Within r²SCAN, an ordered alloy with Y on 1 of 8 Ga sites in GaAs [F-43m] (neutral Ga7YAs8 cell of symmetry F-43m, in tension along [111], other stresses relaxed) is found to have a volume strain εV in tension at ε = 13.8% of 7.9 % and a volume strain εV in tension at ε = 15% of 8.9 %. β-phase Si3N4(0001) with 6.0 nm⁻² NH2 and 6.0 nm⁻² NH, with 6.0 nm⁻² NH2 exchanged for Br (surface area of 1.50 nm² per cell) was studied in r2SCAN+rVV10, where its N_broken (back bonds, per cell) equals 0.0.